When the P-4m2 phase of GaAlAs₂ in which magnesium substitutes for 12.5% of the aluminum atoms (1.4×10²¹ dopants per cm³) (ordered alloy, periodic array of neutral dopants, at the undoped r2SCAN lattice, no spin-orbit coupling) is calculated with r2SCAN (remark: not checked against measurements), the undoped-host Γ-valley offset E_Γ − E_c is 0.074 eV, the shift of the Γ-point conduction band valley relative to E_C after doping is -0.015 eV, the E_c(0.94 of Γ→M) − E_CBM in the undoped host is 0.303 eV and the doping-induced change in the energy of the conduction valley at 0.94 of the way along Γ→M relative to the CBM is 0.022 eV.

When the P-4m2 phase of GaAlAs₂ in which tellurium substitutes for 6.25% of the arsenic atoms (1.4×10²¹ dopants per cm³) (ordered alloy, periodic array of neutral dopants, at the undoped r2SCAN lattice, no spin-orbit coupling) is calculated with HSE06 on r2SCAN geometries (remark: not checked against measurements), the undoped-host Γ-valley offset E_Γ − E_c is 0.049 eV, the E_c(0.94 of Γ→M) − E_CBM in the undoped host is 0.254 eV and the doping-induced change in the energy of the conduction valley at 0.94 of the way along Γ→M relative to the CBM is -0.052 eV.